Zr4TaNbSi4 (P4/m) by HSE06 -> calculated band gap 0.00 eV
hexagonal ZrNi3Ge2 (P6_3/mmc, #194), (10-10) facet, 10.3 Å film by HSE06 -> calculated band gap 0.00 eV
triclinic Ge3Se2O4 (P1, #1) by HSE06 -> calculated band gap 2.62 eV
Pd8In, (110) film, about 12 Å thick ({100} on the underlying cubic axes) by SCAN+rVV10 -> calculated band gap 0.00 eV
CuAgB2S4 (I-4) by HSE06 -> calculated band gap 3.01 eV
CsCdAs, (100) surface slab, about 9 Å thick (on the ordered crystal's own axes), with P for the outermost As by HSE06 -> calculated band gap 1.04 eV
trigonal WMoCr (P3m1, #156), (11-20) facet, 6.5 Å film by HSEsol+SOC -> calculated band gap 0.00 eV
hexagonal TiAgIn (P6_3/mmc, #194), (11-20) facet, 9.3 Å film by HSE06 -> calculated band gap 0.00 eV